DFT results

At the ωB97M-V without VV10//ωB97X-D3(BJ) level, gaseous SnF4(OH2) (name: aquatetrafluorotin) shows a dipole moment of 5.06 D. At the ωB97M-V without VV10//ωB97X-D3(BJ) level, gaseous S2Cl2 (name: disulfur dichloride) shows a dipole moment of 0.85 D. According to ωB97M-V without VV10//ωB97X-D3(BJ), gaseous ZrF4(AsH3) (name: (arsine)tetrafluorozirconium) has a dipole moment of 3.97 D. At the PBE0-D3(BJ) level, gaseous NFCl2 shows a dipole moment of 0.71 D, a HOMO energy of -8.66 eV, a computed HOMO-LUMO gap of 5.98 eV, a zero-point energy of 20.1 kJ/mol, a standard entropy at 298 K of 294 J/(mol K) and a harmonic wavenumber of the strongest infrared band of 900 cm-1. At the rev-vdW-DF2 level, gaseous Ru(C12H13)(C5Me5) (C12H13 has SMILES CC1(C)C=CC=C2C=CC=C[C-]21) (from the crystal with space group P21/c, 4 formula units per primitive cell) shows a dipole moment of 1.85 D and a mean Ru-C bond length of 2.205 Å. At the ωB97M-V without VV10//ωB97X-D3(BJ) level, gaseous CH3Br (name: bromomethane) shows a dipole moment of 1.82 D and a mean static electronic polarizability of 5.50 Å³. At the scalar-relativistic r2SCAN level, the Cs + Os system (two neutral atoms in free space) (positive sign corresponds to δ+ on Os, lowest electronic state obtained) shows a dipole moment (0.4 Å apart) of -1.71 D, a dipole moment (0.45 Å apart) of -2.72 D, a dipole moment (0.5 Å apart) of -3.13 D, a dipole moment (0.6 Å apart) of -3.78 D, a dipole moment (0.7 Å apart) of -5.19 D and a dipole moment (0.8 Å apart) of -3.68 D. According to PBE0-D3(BJ), gaseous SiH3(SMe) has a dipole moment of 1.43 D, a HOMO energy of -6.96 eV, a computed HOMO-LUMO gap of 6.67 eV, a zero-point energy of 167.4 kJ/mol, a standard entropy at 298 K of 311 J/(mol K) and a harmonic wavenumber of the strongest infrared band of 909 cm-1. At the scalar-relativistic r2SCAN level, the Li + O system (two neutral atoms in free space) (positive sign corresponds to δ+ on O, lowest electronic state obtained) shows a dipole moment (0.25 Å apart) of 3.79 D, a dipole moment (0.3 Å apart) of 3.38 D, a dipole moment (0.35 Å apart) of 3.07 D, a dipole moment (0.4 Å apart) of 2.85 D, a dipole moment (0.45 Å apart) of 2.70 D and a dipole moment (0.5 Å apart) of 2.61 D. At the scalar-relativistic r2SCAN level, the Ru + Cd system (two neutral atoms in free space) (positive sign corresponds to δ+ on Cd, lowest electronic state obtained) shows a dipole moment (1.4 Å apart) of -3.00 D, a dipole moment (1.5 Å apart) of -2.34 D, a dipole moment (1.6 Å apart) of -1.51 D, a dipole moment (1.8 Å apart) of -1.03 D, a dipole moment (2 Å apart) of -0.63 D and a dipole moment (2.2 Å apart) of -0.15 D. According to ωB97X-D3(BJ), gaseous Zn(N(CH3)2)(C2H5) has a dipole moment of 0.35 D. According to ωB97M-V without VV10//ωB97X-D3(BJ), gaseous CdCl2 (name: cadmium dichloride) has a dipole moment of 0.00 D.